compound; case; functional; remark; result
Pca2₁ HfO2; (001) thin film, -3% epitaxial strain, lowest unconstrained path found for ferroelectric switching of 32 f.u.; r2SCAN; "not checked against measurements; the path passes a structure below both polar states"; switching barrier 30.5 meV per formula unit
wurtzite GaN with Er on 41.7% of the cation sites; stress-free, one quasi-random Ga28Er20N48 cell, uniform polarization reversal through the layered hexagonal structure; LDA; not checked against measurements; "switching barrier 170.6 meV per formula unit; energy of the reversed state relative to the start, with the dopants left in place -7.6 meV per formula unit; spontaneous polarization (half the charge switched along c) 104.5 μC/cm²"
Pca2₁ HfO2 with 3.12% Mg on cation sites, compensated by vacancies on 1.56% of O sites; film orientation (111), biaxial strain 0%, one Hf31MgO63 SQS, switching path: uniform, via Pbcm, oxygen through the cation planes; r2SCAN+rVV10; not checked against measurements; "switching barrier 162.1 meV per formula unit; energy of the reversed state relative to the start, with the dopants left in place 0.0 meV per formula unit; spontaneous polarization (half the charge switched along c) 66.9 μC/cm²; spontaneous polarization (normal to the film) 39.0 μC/cm²"
Pca2₁ HfO2 with 6.25% Yb on cation sites, compensated by vacancies on 1.56% of O sites; all stresses relaxed to zero, one SQS model Hf30Yb2O63, homogeneous (not domain-wall) switching with polar and spacer layers swapped; PBEsol; "not checked against measurements; another path to the same state is lower"; switching barrier 95.4 meV per formula unit